Formula, Space group, System, Method, Remark, Result
single C atom inserted into amorphous Ta4N5, -, "mean over cells, without zero-point energy", r2SCAN, "not checked against measurements; a most stable site has a host atom moved to another place, and a lower one may have been missed; a cell of the glass isn't fully settled; a learned potential made the glass", E_s at the most stable site per atom (diamond reference) -0.68 eV
(100) silicon with a 2×1 dimer reconstruction and every dimer atom singly H-terminated, -, "etch step (*Si)2(*SiH)Si• + NF3(g) → (*Si)2(*SiH)SiF + NF2(g) (the dangling bond taking F from NF3), 1.18 nm² cell", r²SCAN+rVV10, "its k-points omit Γ, so the gap may be too wide", "computed thin-slab energy gap before the reaction step, taking surface states into account 1.13 eV; computed thin-slab energy gap at the reaction saddle point, taking surface states into account 1.00 eV; computed band gap E_g of the thin slab after reaction (surface states included, any gas-phase product removed) 1.66 eV"
perovskite CaTiO3 with 4 Nd for Ca and 4 Al for Ti in 8 formula units, -, "one quasi-random cell, stress-free, space group P1, pseudocubic axes a ≤ b ≤ c, single domain at 0 K and fixed strain", LDA, "the same calculation in r2SCAN+rVV10 missed its lab check; the perovskite cell's tilts and polarity may come from its cation order; the cell is polar, so this may be a frozen ferroelectric's response; r2SCAN+rVV10 overestimates undoped CaTiO3's permittivity", Tr(ε_static)/3 35.8; static relative permittivity along the a axis 37.6; static relative permittivity along the b axis 32.0; c-axis static dielectric constant 37.7
tmeda adsorbed on Al-terminated Ni2Al3(10-11), -, tmeda: tetramethylethylenediamine, rev-vdW-DF2, -, "d_min(N–Al), adsorbate N to surface Al 2.26 Å; longest C-N bond length in the adsorbate 1.50 Å; C–C bond distance in the adsorbate 1.53 Å"
a layer of atomic F on the Mo(110) surface, -, 10.7 F atoms/nm², rev-vdW-DF2, this method missed its lab check on pure metals, "integral adsorption energy per F atom relative to gaseous HF − ½ H2, negative if exothermic -1.32 eV"
"diamond(111), with one H on each top C atom", -, "band of the symmetric N-C stretch of CH3 bonded to N (mixed with the motion of the slab's own bonds; 4 modes per cell) at the reacting site after the step C-H* + Hf(NMe2)4 → C-Hf(NMe2)3* + HNMe2, 0.9 nm² cell", PBEsol, "not checked against measurements; the product may have lower forms; less sure, as it couples to atoms that were held", infrared band strength per cell for out-of-plane polarisation 19 km/mol
"hydroxylated rutile SnO2(110), with 4.7 terminal OH and 4.7 bridging OH per nm²", -, "ordered monolayer of the silanetriol C10H7F17O3Si (O-H* + R-Si(OH)3 → O-Si(OH)2R* + H2O, R = 1H,1H,2H,2H-perfluorodecyl), 3.11 molecules per nm², 2 per cell", rev-vdW-DF2, sensitive to the slab's thickness; the silanes aren't cross-linked, number of gauche dihedrals in the tail chains 0 per cell; mean number of adsorbate–substrate bonds 1 per molecule; average distance from the adsorbate's Si to the surface O atoms it is bonded to 1.67 Å
Ta segregated at the Σ7 (321)[-111] symmetric tilt grain boundary in fcc Rh, -, one solute atom per 0.81 nm², r2SCAN, this method missed its lab check, "E_seg,min (from a bulk Rh substitutional site, negative if bound) -0.06 eV"
"aqueous conversion of [Ag(NO3)2(H2O)2]⁻ (roughly seesaw, singlet, ligand bound by 2 O) to [Ag(NO3)2]⁻ (linear, singlet, ligand bound by 2 O)", -, "balanced by liquid water; ligand, in any protonation state: nitrate", r²SCAN-D4/SMD//B3LYP-D4 with no outer waters, not checked against measurements, change in standard Gibbs free energy at 25 °C -14.5 kJ mol⁻¹
monoclinic hafnium(IV) oxide, No. 14, "N–Ti complex (N_i–Ti_Hf), net spin 0 μB at charge -1 and 1 μB at charge -2, in a metastable form at charge -2", HISS, "one charge is never the lowest (negative U); one vibration describes it poorly; the host also self-traps holes; such barriers missed their lab check, and real ones can be far lower", Marcus barrier for valence-band hole capture by the -2 charge state 2.33 eV
non-crystalline Ga-Zn oxide of metal composition Ga:Zn = 1:5, -, "Ga atom (with a share of the trapped electrons; neighbours O at 1.86, 1.87 and 1.88 Å; nearest metal Ga at 2.51 Å; 1.58 Å from the defect) at an O vacancy (charge 0; the missing O was bonded to 2 Ga and 1 Zn; nearest metals Ga at 1.6 Å, Ga at 1.8 Å, Zn at 2.5 Å, Zn at 3.0 Å and Zn at 3.4 Å)", HSE06 on r²SCAN geometries, such values missed their lab check; a learned potential made the glass, ⁷¹Ga NMR quadrupolar coupling parameter C_Q -12.1 MHz; EFG tensor asymmetry 0.23
gaseous Rh(Me-amd)(CO)2, -, "name: dicarbonyl(N,N'-dimethylacetamidinato)rhodium", G0W0@ωB97X-D3(BJ)//ωB97X-D3(BJ), not checked against measurements, "binding energy of occupied level 1 counted down from the HOMO, degenerate levels counted once 7.8 eV; binding energy of occupied level 2 counted down from the HOMO, degenerate levels counted once 7.9 eV; binding energy of occupied level 3 counted down from the HOMO, degenerate levels counted once 8.7 eV; binding energy of occupied level 4 counted down from the HOMO, degenerate levels counted once 9.4 eV; binding energy of occupied level 5 counted down from the HOMO, degenerate levels counted once 9.9 eV; binding energy of occupied level 6 counted down from the HOMO, degenerate levels counted once 10.3 eV"
the reaction CH3CH2CH3* → CH3CH2CH2* + H* on Si/Ti-terminated Ti5Si3(0001), -, -, r²SCAN+rVV10//rev-vdW-DF2, "not checked against measurements; run without spin, with rev-vdW-DF2's change with spin added; the program warned about an electronic state", energy of reaction with all species adsorbed separately -1.99 eV
amorphous In-Ga-Zn-O (In:Ga:Zn = 1:2:1), -, "O atom (bonded to 1 In, 1 Ga and 1 Zn; 2.89 Å from the defect) at an O vacancy holding one H (charge -1; as H on metal; the missing O was bonded to 2 Ga and 1 Zn; nearest metals Ga at 1.4 Å, Ga at 2.1 Å, Zn at 2.6 Å, Ga at 2.9 Å and Ga at 3.1 Å)", r2SCAN, "not checked against measurements; a learned potential made the glass; it may ionize in a larger cell; metals trap two of the electrons, and in HSE06 such forms are almost never as stable as charge +1; without the cell's charged background, about 0.2 eV higher per unit of positive charge; with the core hole its sign may differ", "initial-state chemical shift of the O 1s binding energy from its mean in the defect-free film -0.34 eV; O 1s binding energy shift without final-state effects, relative to the same atom in the absence of the defect -0.01 eV"
fluorinated wurtzite-phase ZnO(10-10) carrying 11.9 F/nm², -, "intact adsorbed EtSH, coverage 0.75 per nm²", r²SCAN on r²SCAN+rVV10 geometries, "the surface is metastable, as it has a lower form; a bond of the surface opens", vacuum-level shift upon adsorption (vs. the adsorbate-free surface) -1.12 eV
amorphous In-Ga-Zn-O (In:Ga:Zn = 1:4:1), -, "O atom (bonded to 1 In and 2 Ga at 1.82 to 2.18 Å), defect-free, quenched sample 8", r²SCAN with semicore states, such values missed their lab check; a learned potential made the glass, C_Q(¹⁷O) 5.22 MHz
amorphous-phase In2O3, -, "O atom (bonded to 3 In at 2.04 to 2.18 Å), defect-free, quenched sample 7", LAK on r²SCAN geometries, such values missed their lab check; a learned potential made the glass, C_Q(¹⁷O) 4.02 MHz
Al-site-doped AlSb (F-43m) with 2.7×10²⁰ Si atoms per cm³ (1.56% of that sublattice), -, "periodic array of neutral dopants, at the undoped r2SCAN+rVV10 lattice, no spin-orbit coupling", TASK on r²SCAN geometries, not checked against measurements, "computed ⟨E⟩ − E_v of the minority-spin impurity band in the bandgap 2.03 eV; computed lower edge of the spin-down (minority) in-gap impurity band relative to E_V 1.78 eV; computed in-gap IB maximum, E_max − E_v (minority spin) 2.11 eV; electron filling of the in-gap impurity band (minority spin) 9 %; weight of the minority-spin in-gap impurity states on the Si site 18 %; proportion of the impurity-induced minority-spin gap states on the silicon atom's nearest neighbours 41 %"
a-Al2O3/a-InGa3Zn2O8 stack, -, "O atom (bonded to 2 Al at 1.80 to 1.88 Å, 1 Ga at 1.86 Å and 1 Zn at 1.99 Å; 4.6 Å from the defect's centre; 0.1 Å into the amorphous Al2O3 from the interface) at an O vacancy (charge +2; 0.2 Å into the amorphous InGa3Zn2O8 from the interface) in a stack", PBEsol ΔSCF on HSE06 geometries, atoms' shifts narrowly missed their lab check; one small model of the interface; includes a wider rearrangement of the stack, O 1s chemical shift relative to the same atom in the absence of the defect 1.08 eV; initial-state term of ΔE_B(O 1s) relative to the same atom in the defect-free model 1.26 eV; final-state contribution to the O 1s core-level shift relative to the same atom without the defect -0.18 eV
hexagonal germanium(IV) oxide, -, "Hf-for-Ge substitution (Hf_Ge), charge +1, spin 1/2, about C1 symmetry, nucleus: Ge with 4 O at 1.72 to 1.74 Å, 4.33 Å from the atom with the most spin", HSE06, -, net spin within the atom's Voronoi cell -0.001 electrons; site-projected net spin of p character (PAW sphere) -0.001 electrons; N_d↑ − N_d↓ in the atom's PAW sphere 0.001 electrons
α-cristobalite SiO2(101) slab with single (Q3) silanols at a coverage of 4.9 nm⁻², -, "O atom (in CH3O3Zn; bonded to 2 O) of the adsorbed product of the step O-ZnMe* + O3 → O-Zn(OOOMe)* (earlier: ZnMe2 binds at O-H and loses Me as CH4), coverage 0.61 per nm²", r²SCAN ΔSCF on r²SCAN+rVV10 geometries, "its lab check passed, but had no case like this; the product may have lower forms", O 1s BE shift from the substrate line (initial-state part only) 2.77 eV
Al8Mo3, No. 12, "vacancy–C complex (V_Al–C_i), vacancy on the 4i Al site whose nearest neighbor is Mo at 2.55 Å, cell with β = 101°", PBEsol + defect scattering theory, "not checked against measurements; only the initial slope, as a whole at.% may add far less; may not be converged with the cell's size", Tr(Δρ_0)/(3c) (c → 0) 1750 μΩ cm per at.%
bare RuAl(110), -, "surface Ru atom (bonded to 6 Al and 4 Ru, and to Mg of the adsorbate; level with the adsorbate-free surface's top heavy atom; one of 2 alike) beside intact adsorbed MgCp2, coverage 1.00 per nm²", r²SCAN+rVV10, "partly dissociated, with a bond stretched by over 18%; at best metastable, as a reacted form is lower", Ru-Al bond length (min) 2.54 Å; largest bonded Ru–Al distance 2.60 Å; shortest Ru-Ru bond distance 2.83 Å; longest Ru-Ru bond distance 3.14 Å; d(Ru–Mg_ads) 2.69 Å
non-crystalline In-Zn oxide of metal composition In:Zn = 5:1, -, "O atom (bonded to 2 In and 2 Zn at 2.01 to 2.11 Å), defect-free, quenched sample 6", LAK on r²SCAN geometries, such values missed their lab check; a learned potential made the glass, C_Q(¹⁷O) -2.65 MHz